Compound  System  Theory  Remark  Thermodynamic energy threshold E$_{thr}$ at 0 K [eV]
the gas-phase dissociative ionization e⁻ + RuF(CO) → RuF + CO⁺ + 2 e⁻  -  r2SCAN-D4//ωB97X-D3(BJ)  not checked against measurements  16.29
the gas-phase dissociative electron attachment e⁻ + Hdmpd → CH3C(CH)CH3 + CH3CCH2⁻  parent molecule: 2,4-dimethyl-1,3-pentadiene  B2GP-PLYP-D3(BJ)//ωB97X-D3(BJ)  not checked against measurements  4.12
dissociative (e,2e) reaction of gas-phase RhF(CO)$_{3}$ leading to neutral Rh(CO)$_{3}$ and the F⁺ ion  -  CCSD(T)//ωB97X-D3(BJ)  not checked against measurements  21.69
gas-phase DI process e⁻ + C$_{3}$F$_{3}$ → 2e⁻ + CF$_{2}$⁺ + C$_{2}$F  parent molecule: trifluoropropargyl radical  CCSD(T)//ωB97X-D3(BJ)  not checked against measurements  15.35
gas-phase dissociative ionization e⁻ + SiCpF2 → SiF2 + Cp⁺ + 2 e⁻  -  CCSD(T)//ωB97X-D3(BJ)  not checked against measurements  9.41
process e⁻ + Co(CO)$_{2}$(NO)(NH$_{3}$) → Co(CO)$_{2}$(NO)⁻ + NH$_{3}$ (DEA, gas phase)  -  r2SCAN-D4//ωB97X-D3(BJ)  not checked against measurements  -0.93
gas-phase dissociative ionization e⁻ + SiHEt3 → SiHEt2 + C2H5⁺ + 2 e⁻  -  PBE0-D3(BJ)//ωB97X-D3(BJ)  not checked against measurements  11.69
the gas-phase dissociative electron attachment e⁻ + Sb(OEt) → Sb + OEt⁻  -  B2GP-PLYP-D3(BJ)//ωB97X-D3(BJ)  not checked against measurements  0.91
gas-phase ion-pair formation e⁻ + Co(OMe)2 → Co(OMe)⁻ + OCH3⁺ (rearranged) + e⁻  -  B2GP-PLYP-D3(BJ)//ωB97X-D3(BJ)  not checked against measurements  9.95
the gas-phase dissociative ionization e⁻ + Si(SiH3)Cl2 → Si(SiH3)Cl⁺ + Cl + 2 e⁻  -  r2SCAN-D4//ωB97X-D3(BJ)  not checked against measurements  11.83
gas-phase ion-pair formation e⁻ + PH2(NMe2) → PH2⁻ + NMe2⁺ + e⁻  -  B2GP-PLYP-D3(BJ)//ωB97X-D3(BJ)  not checked against measurements; a ground state's spin is unsure; the ion is taken intact, though it has a lower isomer  10.46
gas-phase dissociative electron attachment e⁻ + SnMe3(SiH3) → SnMe3⁻ + SiH3  -  r2SCAN-D4//ωB97X-D3(BJ)  not checked against measurements  1.15
the gas-phase dissociative electron attachment e⁻ + Al(vinyl)3 → Al(vinyl)2⁻ + C2H3  -  CCSD(T)//ωB97X-D3(BJ)  not checked against measurements  2.76
gas-phase ion-pair formation e⁻ + GaMe(OSiH3) → Ga(OSiH3)⁺ + CH3⁻ + e⁻  -  r2SCAN-D4//ωB97X-D3(BJ)  not checked against measurements  10.43
reaction MoCl$_{5}$(AsH$_{3}$)(g) + e⁻ → MoCl$_{5}$⁻(g) + AsH$_{3}$⁺(g) + e⁻  -  r2SCAN-D4//ωB97X-D3(BJ)  not checked against measurements  6.18
the gas-phase dissociative electron attachment e⁻ + SiH(NSi2H6) → Si(NSi2H6)⁻ + H  -  B2GP-PLYP-D3(BJ)//ωB97X-D3(BJ)  not checked against measurements  2.30
Sb(OH)$_{2}$⁺ + OH⁻ channel in the electron-impact ion-pair dissociation of gas-phase Sb(OH)$_{3}$  -  r2SCAN-D4//ωB97X-D3(BJ)  not checked against measurements  9.56
the gas-phase dissociative electron attachment e⁻ + GeH(CF3) → Ge(CF3)⁻ + H  -  r2SCAN-D4//ωB97X-D3(BJ)  not checked against measurements  0.94
dissociative (e,2e) reaction of gas-phase CrI$_{3}$ leading to neutral CrI$_{2}$ and the I⁺ ion  -  r2SCAN-D4//ωB97X-D3(BJ)  not checked against measurements; includes a large, rough spin-orbit shift  12.29
the gas-phase dissociative electron attachment e⁻ + TeHF → TeH⁻ + F  -  r2SCAN-D4//ωB97X-D3(BJ)  not checked against measurements  1.37
gas-phase dissociative ionization e⁻ + MoO2Cl(OMe) → MoO2Cl + OCH3⁺ (rearranged) + 2 e⁻  -  CCSD(T)//ωB97X-D3(BJ)  not checked against measurements; some of this molecule's thresholds have a large triples correction  11.38
gas-phase ion-pair production with cation rearrangement (e⁻ + AlH$_{2}$(NiPr$_{2}$) → AlH$_{2}$⁻ + NiPr$_{2}$⁺ + e⁻)  -  B2GP-PLYP-D3(BJ)//ωB97X-D3(BJ)  not checked against measurements  8.12
gas-phase electron-impact dissociative ionization e + HfF$_{3}$ → HfF$_{2}$⁺ + F + 2e  -  B2GP-PLYP-D3(BJ)//ωB97X-D3(BJ)  not checked against measurements  14.38
gas-phase dissociative electron attachment e⁻ + MoO2Cl2(NHMe2) → MoOCl2(NHMe2) + O⁻  -  ωB97M-V//ωB97X-D3(BJ)  not checked against measurements; a ground state's spin is unsure  3.83